Calculated properties

formula	symmetry	case	theory	result
Ba5In	#123	+2.4% biaxial strain in the (100) plane, other dimensions held	MACE-MPA-0 (machine-learned potential)	wavenumber of the lowest-lying optical phonon at the Brillouin zone centre (negative if imaginary) 24.63 cm-1
YRe2Ga2C	P4/mmm	on the lattice of YMn2Ga2C	PBEsol	wavenumber of the lowest-lying optical phonon at the Brillouin zone centre (negative if imaginary) -191.8 cm-1
zirconium ditelluride	#166	-	HSE06+D3(BJ)	wavenumber of the lowest-lying optical phonon at the Brillouin zone centre (negative if imaginary) 105.2 cm-1
LiZn2ScSe4	#121	at 0.5 GPa	HSE06	wavenumber of the lowest-lying optical phonon at the Brillouin zone centre (negative if imaginary) 70.43 cm-1
CsSrH2F	#123	at 0.5 GPa	LDA	wavenumber of the lowest-lying optical phonon at the Brillouin zone centre (negative if imaginary) 20.17 cm-1; average electronic part of the relative permittivity 3.215; polarization-averaged long-wavelength refractive index 1.793; birefringence (ne − no) -0.009
CuGa3P2Te2	#115	-	r2SCAN	wavenumber of the lowest-lying optical phonon at the Brillouin zone centre (negative if imaginary) 50.85 cm-1; orientation-averaged phonon thermal conductivity at 300 K 12.29 W/m-K; κL (⊥ c, 300 K) 14.67 W/m-K; κL along the c axis at 300 K 7.528 W/m-K; direction-averaged lattice contribution to the thermal conductivity at 300 K with every element isotopically pure 12.73 W/m-K
NiAs-type NbS	P63/mmc	+1.5% biaxial strain in the (10-10) plane	LDA	wavenumber of the lowest-lying optical phonon at the Brillouin zone centre (negative if imaginary) 139.4 cm-1
SnPt2S2Se4	C2	-	r2SCAN+D3(BJ)	wavenumber of the lowest-lying optical phonon at the Brillouin zone centre (negative if imaginary) 74.34 cm-1
sinoite (disilicon dinitride oxide)	-	-	PBEsol	wavenumber of the lowest-lying optical phonon at the Brillouin zone centre (negative if imaginary) 177.9 cm-1; orientation-averaged phonon thermal conductivity at 300 K 76.13 W/m-K; direction-averaged lattice contribution to the thermal conductivity at 300 K with every element isotopically pure 77.27 W/m-K
ReRh2	#71	-	HSE06	wavenumber of the lowest-lying optical phonon at the Brillouin zone centre (negative if imaginary) 132.8 cm-1
Y2ZnIn	#123	-2.4% uniaxial strain along [001]	HISS	wavenumber of the lowest-lying optical phonon at the Brillouin zone centre (negative if imaginary) 109.2 cm-1
CsLi2F3	#139	-	PBEsol	wavenumber of the lowest-lying optical phonon at the Brillouin zone centre (negative if imaginary) 100.9 cm-1; average electronic part of the relative permittivity 2.431; polarization-averaged long-wavelength refractive index 1.559; birefringence (ne − no) 0.000
SrMg2InSn	#107	-	HISS+SOC	wavenumber of the lowest-lying optical phonon at the Brillouin zone centre (negative if imaginary) 75.19 cm-1
niobium	#70	at 6 GPa	PET-MAD-S 1.6 (machine-learned potential)	wavenumber of the lowest-lying optical phonon at the Brillouin zone centre (negative if imaginary) 14.04 cm-1
LiSrSb	#129	-	HISS+SOC	wavenumber of the lowest-lying optical phonon at the Brillouin zone centre (negative if imaginary) 75.61 cm-1
In3Se2S2	#12	-3% biaxial strain in the (001) plane	PBEsol	wavenumber of the lowest-lying optical phonon at the Brillouin zone centre (negative if imaginary) 58.05 cm-1
InBi	P4/nmm	+1.6% biaxial strain in the (001) plane	rev-vdW-DF2	wavenumber of the lowest-lying optical phonon at the Brillouin zone centre (negative if imaginary) 39.28 cm-1
Ga4BAs5	#119	+1% uniaxial strain along [100]	GFN1-xTB (tight binding)	wavenumber of the lowest-lying optical phonon at the Brillouin zone centre (negative if imaginary) 43.87 cm-1
Sc6InAlN8	#160	-	PET-OMat-S+D3(BJ) (machine-learned potential)	wavenumber of the lowest-lying optical phonon at the Brillouin zone centre (negative if imaginary) 72.76 cm-1; orientation-averaged phonon thermal conductivity at 300 K 12.27 W/m-K; κL (⊥ c, 300 K) 14.23 W/m-K; κL along the c axis at 300 K 8.336 W/m-K; direction-averaged lattice contribution to the thermal conductivity at 300 K with every element isotopically pure 12.27 W/m-K
YFe2Ga2C	#123	-	HSE06	wavenumber of the lowest-lying optical phonon at the Brillouin zone centre (negative if imaginary) 130.9 cm-1
AcGaF6	#166	at 8 GPa	HSE06	wavenumber of the lowest-lying optical phonon at the Brillouin zone centre (negative if imaginary) -87.93 cm-1
Ta5Au	#65	-	PET-MAD-S 1.6 (machine-learned potential)	wavenumber of the lowest-lying optical phonon at the Brillouin zone centre (negative if imaginary) 68.89 cm-1
PtSSe	#12	+1.2% biaxial strain in the (100) plane	PET-OMat-S+D3(BJ) (machine-learned potential)	wavenumber of the lowest-lying optical phonon at the Brillouin zone centre (negative if imaginary) 99.61 cm-1
Zr4AgAl3	#47	-	PET-OMAD-S (machine-learned potential)	wavenumber of the lowest-lying optical phonon at the Brillouin zone centre (negative if imaginary) 85.38 cm-1